DFT results

[DD-r2SCAN] α-quartz SiO2 [P3221], vacancy–H complex (V_Si–H_i), M_tot = 1 μ_B at q = -2, M_tot = 0 μ_B at q = -3, metastable state at q = -3 (remark: one charge is never the lowest (negative U); an unsure charge correction; the carrier changes its orbital on the way; one vibration describes it poorly; such barriers missed their lab check, and real ones can be far lower): classical electron-capture energy barrier from the crossing of the configuration-coordinate curves, initial charge -2 = 0.05 eV, ΔE_b for e⁻ capture (Marcus), initial charge state -2 = 0.06 eV
[HISS] β-Si3N4, Hf–Mg complex (Hf_Si–Mg_Si), net spin moment: 0 μB for charge 0, 1 μB for charge -1 (remark: a lower electronic state was found; one vibration describes it poorly; such barriers missed their lab check, and real ones can be far lower): classical hole capture barrier at charge -1 from the configuration coordinate diagram = 0.41 eV, Marcus barrier for valence-band hole capture by the -1 charge state = 0.26 eV
[HSE06] diamond cubic Si, Ge–N complex (Ge_Si–N_Si), net spin moment: 1 μB for charge 0, 0 μB for charge -1 (remark: such barriers missed their lab check, and real ones can be far lower): classical electron-capture energy barrier from the crossing of the configuration-coordinate curves, initial charge 0 = 0.00 eV, ΔE_b for e⁻ capture (Marcus), initial charge state 0 = 0.00 eV, Marcus barrier for valence-band hole capture by the -1 charge state = 0.33 eV
[DD-r2SCAN] wurtzite AlN [P63mc], S on N's site next to a vacancy of Al, net spin 1 μB at charge -1 and 0 μB at charge -2 (remark: from an extrapolated curve; such barriers missed their lab check, and real ones can be far lower): classical hole capture barrier at charge -2 from the configuration coordinate diagram = 1.70 eV
[HISS] wurtzite GaN [P63mc], Ca on Ga's site next to Mn on Ga's site, net spin 3 μB at charge 0 and 4 μB at charge -1 (remark: from an extrapolated curve; such barriers missed their lab check, and real ones can be far lower): classical hole capture barrier at charge -1 from the configuration coordinate diagram = 0.30 eV
[r2SCAN] alpha-Al2O3 [R-3c], C replacing Al (C_Al), net spin moment: 1 μB for charge -2, 2 μB for charge -3 (remark: one charge is never the lowest (negative U); the spin is unsure; such barriers missed their lab check, and real ones can be far lower): classical electron-capture energy barrier from the crossing of the configuration-coordinate curves, initial charge -2 = 0.01 eV, ΔE_b for e⁻ capture (Marcus), initial charge state -2 = 0.03 eV, Marcus barrier for valence-band hole capture by the -3 charge state = 1.94 eV
[HISS] tetragonal SrTiO3 [I4/mcm], Ag replacing Ti (Ag_Ti), net spin moment: 1 μB for charge -2, 0 μB for charge -3 (remark: depends on the cell's size; may include a distortion of the host itself; from an extrapolated curve; such barriers missed their lab check, and real ones can be far lower): classical hole capture barrier at charge -3 from the configuration coordinate diagram = 0.55 eV
[HISS] monoclinic HfO2, Si–H complex (Si_Hf–H_i), net spin moment: 1 μB for charge 0, 0 μB for charge -1 (remark: one charge is never the lowest (negative U); one vibration describes it poorly; such barriers missed their lab check, and real ones can be far lower): classical electron-capture energy barrier from the crossing of the configuration-coordinate curves, initial charge 0 = 0.18 eV, ΔE_b for e⁻ capture (Marcus), initial charge state 0 = 0.07 eV
[HSE06] beta-Ga2O3 [C2/m], Zr on Ga's site next to a vacancy of O, on the Ga site with 6 O neighbours at a mean 2.00 Å and the O site with 4 Ga neighbours at a mean 2.01 Å, net spin 1 μB at charge +2 and 0 μB at charge +1, in a metastable form at charge +2 and +1 (remark: one charge is never the lowest (negative U); the pair isn't bound at some charges; such barriers missed their lab check, and real ones can be far lower): classical electron-capture energy barrier from the crossing of the configuration-coordinate curves, initial charge +2 = 0.12 eV, ΔE_b for e⁻ capture (Marcus), initial charge state +2 = 0.09 eV
[DD-r2SCAN] 4H-SiC, vanadium replacing Si next to a C vacancy, hexagonal-site C plus hexagonal-site Si, spin moment 1 μB at q = 0, 0 μB at q = -1 (remark: the spin is unsure; a lower electronic state was found; the carrier changes its orbital on the way; such barriers missed their lab check, and real ones can be far lower): classical electron-capture energy barrier from the crossing of the configuration-coordinate curves, initial charge 0 = 0.29 eV, ΔE_b for e⁻ capture (Marcus), initial charge state 0 = 0.37 eV, Marcus barrier for valence-band hole capture by the -1 charge state = 0.61 eV
[DD-r2SCAN] HfZrO4 [Pc], C–H complex (C_O–H_i), on the O sublattice with 2 Hf and 1 Zr neighbours, average bond length 2.11 Å, total magnetization 1 μB for q = +2 and 0 μB for q = +1, in a metastable structure at q = +1 (remark: it has rearranged away from the named sites; one charge is never the lowest (negative U); such barriers missed their lab check, and real ones can be far lower): classical electron-capture energy barrier from the crossing of the configuration-coordinate curves, initial charge +2 = 1.57 eV, ΔE_b for e⁻ capture (Marcus), initial charge state +2 = 1.31 eV
[HISS] MgO [Fm-3m], Fe on Mg's site, net spin 4 μB at charge +2 and 5 μB at charge +1 (remark: such barriers missed their lab check, and real ones can be far lower): classical hole capture barrier at charge +1 from the configuration coordinate diagram = 0.19 eV